First-principles data

We ran a calculation of effective masses (r²SCAN on HSE06+D3's structure, without spin-orbit coupling) on PdIBr in Pmn21, no. 31 and found that its mean hole mass is 1.42 mₑ, its density-of-states mass of the electrons is 7.26 mₑ, its electron mass in the lightest direction is 0.46 mₑ, its electron mass in the heaviest direction is 6.58 mₑ, its electrons' distance to the next band at their edge is 0.27 eV and its density-of-states mass of the holes is 2.10 mₑ.
When KGa2I3Br4 in P1, no. 1 is calculated with r²SCAN, static, by perturbation theory, the powder's static d is 6.49 pm/V and the static d for like polarisations in the best direction is 10.11 pm/V.
When LiHgS (lithium mercury sulfide) in I4/mmm, no. 139 is calculated with vdW-DF-cx, the volume is 30.4 Å³ per atom.
When Pt2CdZn in P4/mmm is calculated with r2SCAN, the resistivity at 300 K of a square wire 8 nm wide in r2SCAN is 15.3 μΩ cm.